First-principles data

Na-Ca-Tl-Sn compound NaCaTlSn [No. 216] by DFT (r2SCAN) -> DOS at EF with SOC 0.03 per eV per atom
Sr2CuAu4Si3 (strontium copper gold silicide) [No. 115] by DFT (r2SCAN) -> DOS at EF with SOC 0.33 per eV per atom
Y-Au-Cd-In compound Y2Au4CdIn [No. 123] by DFT (r2SCAN) -> DOS at EF with SOC 0.41 per eV per atom
Th-Mg-Zn compound ThMgZn [No. 189] by DFT (r2SCAN) -> DOS at EF with SOC 0.47 per eV per atom
RbRa2IrO6 (rubidium radium iridium oxide) [No. 14] by DFT (r2SCAN) -> DOS at EF with SOC 0.32 per eV per atom
Yb3BiRu4O14 (ytterbium bismuth ruthenium oxide) [No. 166] by DFT (r2SCAN) -> DOS at EF with SOC 0.78 per eV per atom
Y2PdSb2 [P63mc] by r2SCAN+rVV10 -> DOS at EF with SOC 0.10 per eV per atom
Ca-Pd-Ga-Sn compound CaPd4GaSn2 [No. 166] by DFT (r2SCAN) -> DOS at EF with SOC 0.38 per eV per atom
HfZr2TiN (hafnium zirconium titanium nitride) [No. 123] by DFT (r2SCAN) -> DOS at EF with SOC 1.01 per eV per atom, cohesive energy with SOC 6.11 eV/atom
Pt-Cu-Al compound PtCu5Al6 [No. 71] by DFT (r2SCAN) -> DOS at EF with SOC 0.21 per eV per atom, cohesive energy with SOC 4.19 eV/atom
Ca3Pt4Zn7 [C2/m] by DFT (r2SCAN) -> DOS at EF with SOC 0.39 per eV per atom, cohesive energy with SOC 3.31 eV/atom
Sc5Mg2RhPt2 [P4/mbm] by DFT (r2SCAN) -> DOS at EF with SOC 0.70 per eV per atom, cohesive energy with SOC 4.67 eV/atom
Rb3Sc2PaTe6 [C2/m] by r2SCAN+rVV10 -> DOS at EF with SOC 0.73 per eV per atom
Y-Sc-Ir compound YScIr [No. 189] by DFT (r2SCAN) -> DOS at EF with SOC 1.12 per eV per atom, cohesive energy with SOC 5.64 eV/atom
Sc6MgSb2 (scandium magnesium antimonide) [No. 189] by DFT (r2SCAN) -> DOS at EF with SOC 0.74 per eV per atom
Hf-Co-Ga compound Hf2CoGa [No. 11] by DFT (r2SCAN) -> DOS at EF with SOC 0.51 per eV per atom